| Formula | Space group | System | Functional | Remark | Result | lab value |
|---|---|---|---|---|---|---|
| Ga₂TeSe | - | nanosheet, in-plane strain: +3%, biaxial | PBEsol | without LO-TO splitting | ω_max(Γ) 285 cm⁻¹ | - |
| LiSbS2 | Pmmm | - | PBEsol | - | enthalpy of formation -0.44 eV atom⁻¹ | - |
| ScInN2 | P3m1 | - | r2SCAN | - | average electron effective mass 0.22 m₀ | - |
| orthorhombic Hf₂Si₂Ge₃C | Fmm2, No. 42 | - | PET-OMat-S (machine-learned potential) | - | bulk modulus B 84 GPa | - |
| CuIn5S4Se4 | Cmm2 | -3% uniaxial strain along [010] | PBE | - | total energy per atom referenced to zero strain 3.787 meV per atom; applied uniaxial stress (σ > 0 for tension) -1.448 GPa | - |
| PbO | - | sheet, +6% uniaxial strain in its plane, at right angles to a shortest lattice vector, other dimensions held | r2SCAN | - | calculated E_g 2.60 eV | - |
| rhombohedral MgSrSe₂ | R-3m, No. 166 | biaxially strained by +1.5% in the (0001) plane, cell otherwise fixed | PET-OMat-S+D3(BJ) (machine-learned potential) | - | softest optical mode frequency at q = 0 (negative if unstable) 113.0 cm⁻¹ | - |
| orthorhombic Al₂Ga₂SbPAs₂ | Aem2, No. 39 | - | TPSS | - | average electron effective mass 0.15 m₀ | - |
| orthorhombic NiIrRuSi₆ | Imm2, No. 44 | - | MACE-MPA-0 (machine-learned potential) | - | average volume per atom 14.8 Å^3/atom | - |
| HfTi3O8 | Pmmm | - | PBEsol | - | calculated smallest direct gap 1.298 eV | - |
| BiAlO3 | R3m | -0.75% uniaxial strain along [11-20] | PW91 | - | hole effective mass (harmonic mean over directions) 1.408 m₀; total energy per atom referenced to zero strain 0.299 meV per atom; applied uniaxial stress (σ > 0 for tension) -1.042 GPa | - |
| trigonal Al₂PAs | P3m1, No. 156 | using the Ga₂PAs cell parameters | PBE | without LO-TO splitting | ω_max(Γ) 401 cm⁻¹ | - |
| orthorhombic HfScLa₂ | Pmm2, No. 25 | - | LDA | - | enthalpy of formation 0.22 eV atom⁻¹ | - |
| rhombohedral ZnCl₂ | R-3m, No. 166 | - | PBE+D3(BJ) | - | cell length a 3.554 angstrom; lattice parameter c 17.48 angstrom; D_calc 3.550 g/cm^3; nearest-neighbor distance averaged over all atoms 2.469 angstrom | ZnCl2 (tetragonal): density = 2.91 g/cm³ (298 K) |
| VWSe₂Te₂ | - | nanosheet, using the WMoSe₂Te₂ cell parameters | PBE | doubtful | workfunction 4.68 eV | - |
| nickeline (NiAs) | - | +1.5% axial strain in the [11-20] direction | PBE | - | lattice parameter c 5.031 angstrom; D_calc 7.597 g/cm^3; nearest-neighbor distance averaged over all atoms 2.455 angstrom; minimum first-shell coordination distance d_min of As 2.455 angstrom; maximum first-shell bond length around arsenic 2.463 angstrom; average lateral strain -0.552 % | unstrained NiAs (P63/mmc): density = 7.78 g/cm³; unstrained NiAs (niccolite, P63/mmc): a = 3.609, c = 5.019 Å |